Calculated properties

Q: What does r2SCAN+rVV10 give for MoO2Cl2 adsorbed on a full inhibitor layer of dichlorodimethylsilane (bound by SiMe2Cl2 + H* → SiC2H6Cl* + HCl; 2.8 per nm²), less one molecule per cell, on amorphous SiO2 with 4.1 OH/nm² (A = 1.45 nm² per cell) (remark: one patch of a glass that a learned potential made; the slab has a lower form)?
A: The closest Mo···O contact, Mo of the molecule to O of the surface is 2.32 Å, the height of the precursor's Mo relative to the undisturbed layer's topmost non-H atom is -1.3 Å and the Bader charge of the adsorbate is -0.08 e.

Q: What does r2SCAN+rVV10 give for MoCl5 adsorbed on hydroxylated monoclinic ZrO2(-111), with 4.5 bridging OH per nm² (1.33 nm² cell) (remark: includes a rearrangement of the surface)?
A: The closest Mo···O contact, Mo of the molecule to O of the surface is 1.73 Å, the closest Cl···Zr contact, Cl of the molecule to Zr of the surface is 2.79 Å, the closest Cl···H contact, Cl of the molecule to H of the surface is 2.28 Å, the maximum fractional increase in the molecule's Mo-Cl bond length upon adsorption is 15 % and the Bader charge of the adsorbate is -0.65 e.

Q: What does r2SCAN+rVV10 give for MoCl5 adsorbed on amorphous Al2O3 with 7.2 OH per nm² (1.11 nm² cell) (remark: includes a rearrangement of the surface; one patch of a glass that a learned potential made; the reference surface relaxed to a lower form; the slab has a lower form)?
A: The closest Mo···O contact, Mo of the molecule to O of the surface is 1.84 Å, the closest Cl···Al contact, Cl of the molecule to Al of the surface is 2.63 Å, the closest Cl···H contact, Cl of the molecule to H of the surface is 2.31 Å, the maximum fractional increase in the molecule's Mo-Cl bond length upon adsorption is 9 % and the Bader charge of the adsorbate is -0.50 e.

Q: What does r2SCAN+rVV10 give for MoO2Br2 adsorbed on amorphous MoO3 with 4.1 OH per nm² (a model of molybdenum's native oxide) (1.46 nm² cell) (remark: one patch of a glass that a learned potential made)?
A: The closest Mo···O contact, Mo of the molecule to O of the surface is 2.37 Å, the closest O···H contact, O of the molecule to H of the surface is 1.75 Å, the maximum fractional increase in the molecule's Mo-O bond length upon adsorption is 3 % and the Bader charge of the adsorbate is 0.05 e.